1T-palladium diselenide(11-20) slab (P-3m1), 7.5 Å film; DFT-r2SCAN; surface energy 0.76 J/m2
tetragonal Ca3La4(101) slab (I4/mmm), 3.7 Å film; MACE-MPA-0 (machine-learned potential) (remark: doubtful: the cells may differ in a second way, such as a distortion that only some of them made, so their differences needn't come from the stated change); surface energy 0.57 J/m2
YCuP (I41md), (110) surface, 6.9 Å film; DFT (LDA) (remark: doubtful: it includes the strain energy of another functional's geometry); surface energy 1.63 J/m2
tetragonal Ti5Ru4Zn(110) slab (P4/mmm), 8.6 Å film; DFT-HSE06 (remark: doubtful: it includes the strain energy of another functional's geometry); surface energy 2.69 J/m2
cubic Al5Se8(001) slab (F-43m), 15.6 Å film; HISS (remark: doubtful: it includes the strain energy of another functional's geometry); surface energy 0.04 J/m2
Ir3ZnGa2 (P4/mmm), (110) surface, 6.4 Å film; r2SCAN+SOC (remark: doubtful: it includes the strain energy of another functional's geometry); surface energy 1.82 J/m2
tetragonal Ti5Mo3(110) slab (P4/mmm), 4.5 Å film; DFT-PBEsol; surface energy 2.23 J/m2
Sr6MgAg (I4/mmm), (100) surface, 14.3 Å film; SOGGA (remark: doubtful: it includes the strain energy of another functional's geometry); surface energy 0.45 J/m2